1. spinel Ni3S4: r²SCAN net moment 0.04 μB/atom
2. IrI2Br2 (#71): r2SCAN+rVV10 net moment 0.00 μB/atom
3. BaMn3S4 (#152): HSE (remark: the magnetic order is undecided) net moment 0.21 μB/atom
4. Fe3Al2 (I4): GGA-PBEsol net moment 1.09 μB/atom
5. LaCr3As3 (#1): r2SCAN+rVV10 net moment 0.23 μB/atom
6. CaLa2IrO6 (#14): r2SCAN+rVV10 (remark: the magnetic order is undecided) net moment 0.10 μB/atom
7. Tc2Be17 (#166): r²SCAN net moment 0.04 μB/atom
8. LiFeGeO4 (#7): r2SCAN+U net moment 0.00 μB/atom
9. Na3SiB3O8 (#81): r²SCAN net moment 0.00 μB/atom
10. TiMo6S8 (R-3): r²SCAN net moment 0.00 μB/atom
11. LiMn2FeO4 (#40): r2SCAN+U net moment 0.00 μB/atom
12. MoSeF7 (#156): r2SCAN+U+rVV10 net moment 0.00 μB/atom
13. TiO(OH) (#62): r2SCAN+U net moment 0.00 μB/atom
14. Ni3GeS5 (#61): r2SCAN+rVV10 (remark: the magnetic order is undecided) net moment 0.22 μB/atom
15. GaSn2O3(BO3) (Pc): r2SCAN+rVV10 net moment 0.00 μB/atom
16. Ca3Pm3TlCSbN (#99): r²SCAN (remark: 4f moments left out) net moment 0.00 μB/atom
17. La3NiBSe7 (#173): r²SCAN net moment 0.00 μB/atom
18. Ti2SiO6 (#2): r2SCAN+rVV10 net moment 0.00 μB/atom
19. V7O8 (#121): r²SCAN net moment 0.00 μB/atom
20. Co3TiS5 (#187): r2SCAN+rVV10 net moment 0.00 μB/atom
21. BaTi(BO3)2 (#176): r2SCAN+rVV10 net moment 0.00 μB/atom
22. α-MgH2: r2SCANh net moment 0.00 μB/atom
23. AlTa3N6 (#146): r²SCAN net moment 0.00 μB/atom
24. Lu2VO5 (#15): r2SCAN+U (remark: the magnetic order is undecided) net moment 0.12 μB/atom